Q: What does r²SCAN give for rhombohedral La6MoO12 (R-3)?
A: The mean static permittivity is 31.2, the mean polar phonon is 65 meV and the mean phonon is 35 meV.

Q: What does r2SCAN+U give for triclinic CaCrP2O7 (P-1)?
A: The highest phonon frequency is 1220 cm-1, the highest longitudinal phonon frequency at gamma is 1218 cm-1, the mean phonon frequency is 486 cm-1, the Debye temperature of the mean phonon frequency is 933 K, the widest phonon gap is 175 cm-1 and the zero point energy is 90.4 meV/atom.

Q: What does r2SCAN and HSE06 give for Sr4BiO7 (P21) (remark: signs depend on the cell's orientation)?
A: The piezoelectric stress coefficient (e14) is -0.10 C/m², the piezoelectric stress coefficient (e16) is 0.17 C/m², the piezoelectric stress coefficient (e21) is -0.24 C/m², the piezoelectric stress coefficient (e22) is -0.24 C/m², the piezoelectric stress coefficient (e23) is -0.09 C/m² and the piezoelectric stress coefficient (e25) is 0.02 C/m².

Q: What does r2SCAN + SOC give for holes in tetragonal Cu4TiS4 (I-42m)?
A: The Seebeck coefficient at 600 K (doping 1e+18 per cm³) is 793 μV/K, the Seebeck coefficient at 600 K (doping 1e+19 per cm³) is 595 μV/K, the Seebeck coefficient at 600 K (doping 1e+20 per cm³) is 397 μV/K and the Seebeck coefficient at 600 K (doping 1e+21 per cm³) is 208 μV/K.

Task: estimate the HSE result for triclinic V4OF11 (P1).
Answer: electronic permittivity 2.76, refractive index 1.66, birefringence 0.159, reflectance below the gap 0.062 and electronic polarisability 17.5 Å³ per formula unit

Q: What does r2SCAN+rVV10 give for cubic Zn3BeTe4 (P-43m)?
A: The mean linear thermal expansion (1000 K) is 9.4 ppm/K and the mean linear thermal expansion (1300 K) is 9.5 ppm/K.

Q: What does r²SCAN give for Co6GaAl5 (Cmmm)?
A: The mean phonon frequency (Co) is 227 cm-1, the mean phonon frequency (Ga) is 202 cm-1 and the mean phonon frequency (Al) is 331 cm-1.

Q: What does r2SCAN + SOC give for electrons in monoclinic Cu3AsSe2S2 (C2) (remark: The undoped crystal's own electrons and holes change the coefficient by 10 μV/K or more up to 10²⁰ per cm³ at 300 K, up to 10²¹ at 600 K and up to 10²¹ at 900 K, and the second set's often at heavier doping and lower temperature too. Those values, of which some even have their sign reversed, hang on the overlap, and on giving electrons and holes the same relaxation time. r2SCAN can close a real gap. HSE06 gives these bands a gap of 0.21 eV)?
A: The Seebeck coefficient at 600 K (doping 1e+18 per cm³) is 43 μV/K, the Seebeck coefficient at 600 K (doping 1e+19 per cm³) is 42 μV/K, the Seebeck coefficient at 600 K (doping 1e+20 per cm³) is 35 μV/K and the Seebeck coefficient at 600 K (doping 1e+21 per cm³) is -36 μV/K.

Task: estimate the r²SCAN result for rhombohedral SrIn2SnO6 (R-3).
Answer: mean on site force constant (Sr) 104 N/m, mean on site force constant (In) 279 N/m, mean on site force constant (Sn) 406 N/m and mean on site force constant (O) 183 N/m

Q: What does r²SCAN give for Ga5P3Se3 (Pmm2)?
A: The largest longitudinal e is 0.22 C/m², the largest longitudinal d is 1.9 pC/N, the largest shear d is 4.1 pC/N, the size of hydrostatic d is 1.3 pC/N, the largest longitudinal g is 19.0 mV m/N and the largest thickness coupling k2 is 0.4 %.

Q: What does r2SCAN+rVV10 give for rhombohedral RbGdSe2 (R-3m)?
A: The magnetic moment is 0.00 μB per atom.

Q: What does r²SCAN give for orthorhombic Mg2MnVN4 (Pmn21) (remark: has imaginary modes; without LO-TO splitting)?
A: The highest zone-center phonon is 771 cm⁻¹.